Calculated properties

- antipolar o-HfO2 (Pbca) with 6.25% of cation sites occupied by La and 6.25% by Ta, in-plane lattice fixed to the polar phase's (001) plane at 0% biaxial strain, most stable orientation of this phase, one Hf28La2Ta2O64 special quasirandom structure: PBEsol (remark: not checked against measurements) film energy relative to the polar orthorhombic phase (Pca2_1) film -13.9 meV per formula unit
- polar Pca2₁ phase of Hf0.5Zr0.5O2 with 6.25 cat.% Er and compensating vacancies on 1.56% of O sites, in-plane lattice fixed to the polar phase's (001) plane at -2% biaxial strain, most stable orientation of this phase, one Hf15Zr15Er2O63 special quasirandom structure: LDA (remark: not checked against measurements) film energy relative to the polar orthorhombic phase (Pca2_1) film -25.1 meV per formula unit
- monoclinic Hf0.5Zr0.5O2, space group P21/c, doped with calcium (6.25% of cation sites) and containing 3.12% compensating oxygen vacancies, in-plane lattice fixed to the polar phase's (111) plane at +2% biaxial strain, most stable orientation of this phase, one Hf15Zr15Ca2O62 special quasirandom structure: r²SCAN+rVV10 (remark: not checked against measurements) film energy relative to the polar orthorhombic phase (Pca2_1) film -2.5 meV per formula unit
- polar orthorhombic (Pca21) ZrO2 with uncompensated vacancies on 3.12% of the O sites, clamped to the polar phase's (111) plane at +2% biaxial strain, in its own lowest orientation, Zr32O62 cell: LDA (remark: not checked against measurements) film energy relative to the polar orthorhombic phase (Pca2_1) film -0.2 meV per formula unit
- polar Pca2₁ phase of HfO2 with 6.25 cat.% Y and compensating vacancies on 1.56% of O sites, in-plane lattice fixed to the polar phase's (111) plane at +2% biaxial strain, most stable orientation of this phase, one Hf30Y2O63 special quasirandom structure: PBEsol (remark: not checked against measurements) film energy relative to the polar orthorhombic phase (Pca2_1) film 0.0 meV per formula unit
- antipolar o-HfO2 (Pbca) with 6.25% Ca cation substitution compensated by 3.12% vacancies on the O sublattice, in-plane lattice fixed to the polar phase's (001) plane at +2% biaxial strain, most stable orientation of this phase, one Hf30Ca2O62 special quasirandom structure: r2SCAN (remark: not checked against measurements) film energy relative to the polar orthorhombic phase (Pca2_1) film -30.2 meV per formula unit
- monoclinic HfO2, space group P21/c, doped with aluminum (12.5% of cation sites) and containing 3.12% compensating oxygen vacancies, in-plane lattice fixed to the polar phase's (001) plane at +2% biaxial strain, most stable orientation of this phase, one Hf28Al4O62 special quasirandom structure: LDA (remark: not checked against measurements; a more distorted form of the stress-free polar phase is lower) film energy relative to the polar orthorhombic phase (Pca2_1) film -78.1 meV per formula unit
- antipolar orthorhombic (Pbca) ZrO2 with N on 3.12% of the anion sites and compensating vacancies on 1.56% of the O sites, clamped to the polar phase's (001) plane at 0% biaxial strain, in its own lowest orientation, Zr32O61N2 cell: HSE06 on r²SCAN+rVV10 geometries (remark: not checked against measurements) film energy relative to the polar orthorhombic phase (Pca2_1) film -3.5 meV per formula unit
- Lu-doped tetragonal (P42/nmc) HfO2 with Lu on 6.25% of cation sites and compensating vacancies on 1.56% of O sites, in-plane lattice fixed to the polar phase's (111) plane at 0% biaxial strain, most stable orientation of this phase, one Hf30Lu2O63 special quasirandom structure: PBEsol (remark: the same calculation in r2SCAN+rVV10 missed its lab check) film energy relative to the polar orthorhombic phase (Pca2_1) film 42.4 meV per formula unit
- polar Pca2₁ phase of ZrO2 with 6.25 cat.% Lu and compensating vacancies on 1.56% of O sites, in-plane lattice fixed to the polar phase's (111) plane at 0% biaxial strain, most stable orientation of this phase, one Zr30Lu2O63 special quasirandom structure: r2SCAN (remark: not checked against measurements) film energy relative to the polar orthorhombic phase (Pca2_1) film 0.0 meV per formula unit
- polar orthorhombic ZrO2 with Ti substituting for 12.5% of the cations, in-plane lattice fixed to the polar phase's (001) plane at +2% biaxial strain, most stable orientation of this phase, one Zr28Ti4O64 special quasirandom structure: HSE06 on r²SCAN+rVV10 geometries (remark: not checked against measurements) film energy relative to the polar orthorhombic phase (Pca2_1) film -11.9 meV per formula unit
- monoclinic ZrO2, space group P21/c, doped with indium (6.25% of cation sites) and containing 1.56% compensating oxygen vacancies, in-plane lattice fixed to the polar phase's (001) plane at -2% biaxial strain, most stable orientation of this phase, one Zr30In2O63 special quasirandom structure: HSE06 on r²SCAN+rVV10 geometries (remark: not checked against measurements) film energy relative to the polar orthorhombic phase (Pca2_1) film -47.9 meV per formula unit
- antipolar o-Hf0.5Zr0.5O2 (Pbca) with 3.12% Ba cation substitution compensated by 1.56% vacancies on the O sublattice, in-plane lattice fixed to the polar phase's (111) plane at +1% biaxial strain, most stable orientation of this phase, one Zr16Hf15BaO63 special quasirandom structure: HSE06 on r²SCAN+rVV10 geometries (remark: not checked against measurements) film energy relative to the polar orthorhombic phase (Pca2_1) film -7.3 meV per formula unit
- antipolar orthorhombic (Pbca) Hf0.5Zr0.5O2 with Sr on 3.12% of the cation sites and compensating vacancies on 1.56% of the O sites, clamped to the polar phase's (111) plane at -2% biaxial strain, in its own lowest orientation, one quasi-random Zr16Hf15SrO63 cell: r²SCAN+rVV10 (remark: not checked against measurements) film energy relative to the polar orthorhombic phase (Pca2_1) film -25.3 meV per formula unit
- polar orthorhombic Hf0.5Zr0.5O2 with Sn substituting for 6.25% of the cations, in-plane lattice fixed to the polar phase's (001) plane at 0% biaxial strain, most stable orientation of this phase, one Hf15Zr15Sn2O64 special quasirandom structure: r²SCAN+rVV10 (remark: not checked against measurements) film energy relative to the polar orthorhombic phase (Pca2_1) film 0.0 meV per formula unit
- monoclinic HfO2, space group P21/c, doped with indium (6.25% of cation sites) and containing 1.56% compensating oxygen vacancies, in-plane lattice fixed to the polar phase's (001) plane at 0% biaxial strain, most stable orientation of this phase, one Hf30In2O63 special quasirandom structure: LDA (remark: not checked against measurements) film energy relative to the polar orthorhombic phase (Pca2_1) film -40.9 meV per formula unit